HSE06 run on Bi4 Se12 Si3 (I-43d, No. 220) finished: calculated smallest valence-to-conduction band separation at the same k-point = 1.95 eV
r2SCAN run on Mg21 O26 Ti6 (Fm-3m, No. 225), neutral missing Ti atom, titanium-rich environment finished: defect formation enthalpy ΔHf = 0.88 eV
r2SCAN run on Al5 Cu1 Ti2 (P4/mmm, No. 123) finished: G-modulus = 90 GPa, modulus of elasticity = 216 GPa
r2SCAN+rVV10 run on P2 Te3 Zr4 (P-3m1, No. 164) finished: K0 = 55 GPa
RPBE run on Fe2 Pd7 (P-31m, No. 162), (0001)-oriented surface, slab: large finished: O adsorption energy (RPBE) = 1.94 eV
r2SCAN run on tungsten carbide (P63/mmc, No. 194) finished: formation energy from the elements = 0.06 eV atom⁻¹ [experiment: WC (simple hexagonal metal sublattice, P-6m2): formation enthalpy = -41 kJ/mol, or -0.21 eV/atom (298 K)]
r2SCAN, for its lowest face run on pyrochlore gadolinium zirconate finished: E_surf = 1.01 J/m^2
vdW-DF-cx run on K2 Sr7 Te8 (P-3m1, No. 164) finished: mean atomic volume = 37.1 Å^3/atom